Simulation summary

r²SCAN run on YPd₂F₁₁ (I4/mcm) finished: electric field gradient Vzz at Y = 4.45 ×10²¹ V/m², η of the EFG at Y = 0.00
r2SCAN shifted to the HSE06 gap run on RaCa₂(CO₃)₂F₂ (Cmcm) finished: long-wavelength refractive index = 1.61, high-frequency dielectric constant = 2.60, refractive index at a wavelength of 589 nm = 1.62, birefringence Δn at long wavelengths = 0.118, double refraction for 589 nm light = 0.124, νd = 74
r²SCAN run on BaPuF5 (P4/mmm) finished: average electron effective mass = 38.00 m₀
r²SCAN run on La₂PtSi₂ (C2/m) finished: magnetization = 0.027 T, spin polarisation at the Fermi level = 48 %
r²SCAN run on Y₅AgAl₄ (P4/mmm) finished: spectral width of the indefinite-permittivity range = 0.00 eV, average interband ε₂ between 800 and 2500 nm = 28
r²SCAN run on Sc₃Pd₁₂Al (P4/mmm) finished: L* = 81, a* (CIELAB colour) = -2, b* coordinate in CIELAB colour space = -8, C*ab = 8
r²SCAN run on CuPO₄ (Pnma) (remark: elastically unstable) finished: elastic constant C11 = 71.3 GPa, elastic constant C12 = 14.8 GPa, elastic constant C13 = 24.1 GPa, elastic constant C22 = 341 GPa, elastic constant C23 = 4.5 GPa, elastic constant C33 = 30.1 GPa
r²SCAN run on Sr₃Ta₅O₁₅ (P4/mbm) finished: n(Ta 5d) per atom summed over filled states = 2.4, occupied Ta 5d band center relative to the Fermi level = -7.22 eV, n(O 2p) per atom summed over filled states = 5.0, occupied O 2p band center relative to the Fermi level = -5.98 eV
r²SCAN run on CsKSeO3 (P-3m1) finished: electron mass m* in the basal (ab) plane = 1.5 m₀, c-axis electron effective mass = 2.6 m₀
r2SCAN+U run on AlCrNbO₆ (P4₂nm) finished: average electron effective mass = 5.90 m₀
r2SCAN+rVV10 run on CuAmBr6 (C2/m) finished: magnitude of the Cu spin magnetic moment with spin-orbit coupling = 0.52 μ_B, magnitude of the Am spin magnetic moment with spin-orbit coupling = 5.22 μ_B, magnitude of the Br spin magnetic moment with spin-orbit coupling = 0.14 μ_B, total spin moment M_spin with spin–orbit coupling (SOC) = 3.91 μB per formula unit
r²SCAN run on La₁₂Ag₅In (Immm) finished: n(La 5d) per atom summed over filled states = 2.2, occupied La 5d band center relative to the Fermi level = -1.16 eV, n(La 4f) per atom summed over filled states = 0.1, occupied La 4f band center relative to the Fermi level = -1.00 eV, n(Ag 4d) per atom summed over filled states = 9.7, occupied Ag 4d band center relative to the Fermi level = -5.23 eV
r²SCAN run on Rb2BiNpO6 (Fm-3m) finished: E_hull = 31 meV per atom, cohesive energy Ec = 4.71 eV per atom, mass density = 7.13 g/cc, E_form (SOC) = -2.180 eV per atom
r²SCAN run on RbOCN (Ima2) finished: electron DOS effective mass = 0.57 m₀, effective conduction band density of states (300 K) = 1.1e+19 cm^-3, energy separation to the next conduction band = 2.30 eV, mh* = 4.2 m₀, hole DOS mass mdh = 5.1 m₀, effective DOS Nv (T = 300 K) = 2.9e+20 cm^-3
r²SCAN run on Pd₂Te (I4/mmm) finished: worst-axis resistivity scaling figure of merit ρ0 × λ = 9.48 ×10⁻¹⁶ Ω m²
r²SCAN run on Rh₃B₂ (R-3c) finished: ε1 at 633 nm = -6.5, imaginary part of the dielectric constant at a wavelength of 633 nm = 13